A Si atom (bonded to 3 O at 1.58 to 1.62 Å and 1 Cl at 2.01 Å; bonded to the added Cl; 4.2 Å into the amorphous SiO2 from the interface) at a Si dangling bond (backed by three O) with added Cl (charge 0; 4.6 Å into the amorphous SiO2 from the interface) in a stack of SiO2 film on the Si(110) substrate was studied in r2SCAN ΔSCF on HSE06 geometries (remark: atoms' shifts narrowly missed their lab check; one small model of the interface; the frozen core made Si's shifts 12% too large in test molecules; includes this model's interface dipole), where its Si 2p BE shift (zero at the mean line inside defect-free Si) equals 3.77 eV.

Within r2SCAN ΔSCF on HSE06 geometries, a Si atom (bonded to 1 O at 1.61 Å, 2 N at 1.72 to 1.87 Å and 1 C at 1.86 Å; 2.0 Å from the defect's centre; 0.7 Å into the 4H-SiC from the interface) at interstitial H (charge +1; 1.9 Å into the 4H-SiC from the interface) in a stack of nitrided SiO2/4H-SiC(11-20) (remark: atoms' shifts narrowly missed their lab check; one small model of the interface; the frozen core made Si's shifts 12% too large in test molecules) is found to have a Si 2p binding energy shift with respect to the same atom without the defect of 1.13 eV.

Within PBEsol ΔSCF on HSE06 geometries, a Si atom (bonded to 3 Si at 2.35 to 2.41 Å and 1 Ge at 2.58 Å; 3.6 Å from the defect's centre; 7.7 Å into the Si0.75Ge0.25 from the interface) at a Ge vacancy (charge 0; 7.7 Å into the Si0.75Ge0.25 from the interface) in a stack of SiO2 on the (001) surface of Si0.75Ge0.25 constrained in plane to the silicon lattice (remark: atoms' shifts narrowly missed their lab check; one small model of the interface; the alloy is an ordered stand-in; the frozen core made Si's shifts 12% too large in test molecules) is found to have a shift in the silicon 2p core-electron binding energy from its mean inside the pristine Si0.75Ge0.25 of 0.03 eV, a Si 2p binding energy shift due to initial-state effects, relative to the line averaged over the Si0.75Ge0.25 interior before the defect is introduced of 0.18 eV and a ΔEB(Si 2p), final-state component, referred to the average line inside the Si0.75Ge0.25 in the defect-free structure of -0.15 eV.

A Si atom (bonded to 4 O at 1.59 to 1.71 Å; 2.3 Å from the defect's centre; 1.5 Å into the amorphous SiO2 from the interface) at interstitial H (charge +1; 3.3 Å into the amorphous SiO2 from the interface) in a stack of monoclinic HfO2(001) on amorphous SiO2 was studied in r2SCAN ΔSCF on HSE06 geometries (remark: atoms' shifts narrowly missed their lab check; one small model of the interface; the frozen core made Si's shifts 12% too large in test molecules), where its Si 2p XPS peak shift toward higher binding energy from the average position inside the amorphous SiO2 before the defect is introduced equals 0.86 eV.

Within r2SCAN ΔSCF, As on the Si site paired with antisite Si on the C sublattice in 4H-SiC (4H polytype, charge -1, on the C site with 4 Si at 1.88 to 1.90 Å and the Si site with 4 C at 1.88 to 1.89 Å, atom: Si with 3 Si at 2.17 to 2.19 Å and 1 As at 2.23 Å, part of the defect) (remark: such values missed their lab check; the frozen core may make Si's shifts 10 to 20% too large) is found to have a Si 2p BE shift referenced to the mean over Si sites in the pristine host of -2.85 eV, an initial-state Si 2p binding-energy shift with respect to the Si site average in the pristine crystal of -2.41 eV and a final-state contribution to the Si 2p core-level shift relative to the average over Si sites in the perfect crystal of -0.44 eV.